gas-phase oxidative addition Pt(CH3)2(cod) + HBr → PtH(CH3)2(cod)Br, cod: 1,5-cyclooctadiene | ωB97X-D3(BJ) (remark: the path may end in a higher isomer of the product) | Br-H distance (broken bond, in the product): 4.10 Å | Br-H Mayer bond order (broken bond, in the product): 0.11 | Pt-Br distance (new bond in the product): 2.57 Å | Pt-Br Mayer bond order (new bond in the product): 0.65 | Pt-H distance (new bond in the product): 1.55 Å | Pt-H Mayer bond order (new bond in the product): 0.79